Tl2Sc2As2O [No. 139], at the lattice parameters of K2Sc2As2O / rev-vdW-DF2 / density of states within about 0.2 eV of the Fermi level: 0.172 states/eV per atom
Zr2TiCo2Si3 [No. 36], biaxial ε∥ = +2%, (001) plane / DFT (PBEsol) / volume: 14.9 Å³/atom
Ba2Mg4CoPt [No. 6] / DFT (PBEsol) / magnetic moment: 0.02 μB/atom
Sr2ZrTaO6 [No. 225] / HSEsol+SOC / volume: 13.3 Å³/atom
MgY3Ga2 [P4/mmm] / hybrid DFT (HSE06) / bulk modulus: 59 GPa
PdSn4 [Ccce], +2% uniaxial strain along [100] / AM05 (remark: doubtful) / density of states within about 0.2 eV of the Fermi level: 0.415 states/eV per atom
RuPtRhAl [No. 216], at the lattice parameters of RuPtNiAl / DFT (PBEsol) / mean distance to the nearest neighbour: 2.587 Å / mean distance from the Rh site to its 8 nearest neighbours: 2.587 Å
CaBi2O6 [No. 162] / WC / volume: 15.0 Å³/atom
Be2Zn3Se3Te2 [No. 8] / DFT (PBEsol) (remark: doubtful) / hole mass (harmonic mean over directions): 0.447 m_e
Mg2CoCuN2 [No. 47] / DFT (PBEsol) / volume: 12.0 Å³/atom
SrTlO6I [No. 149], -2% strain applied along the [1-100] axis / DFT (PBEsol) / energy relative to the unstrained cell: 1.892 meV/atom / uniaxial stress, positive in tension: -1.932 GPa
C6H4ClNO [No. 4], biaxial ε∥ = +2%, (100) plane / rVV10 / energy relative to the unstrained cell: 0.577 meV/atom / mean in-plane stress, positive in tension: 0.376 GPa
Hf3ZrBi2P2 [P3m1] / r²SCAN+SOC / volume: 21.4 Å³/atom
MgAl2Se2S2 [C2] / mTASK / electron effective mass: 0.41 m_e
Ca3ZrTi2O9 [No. 164] / TASK / electron effective mass: 0.71 m_e
hexagonal ZnTe [No. 186], biaxial ε∥ = +1.5%, (11-20) plane / DFT (r2SCAN) / hole mass (harmonic mean over directions): 0.277 m_e / energy relative to the unstrained cell: 3.566 meV/atom / mean in-plane stress, positive in tension: 1.410 GPa [lab value: unstrained ZnTe (zincblende, F-43m): hole mass 0.6 m_e]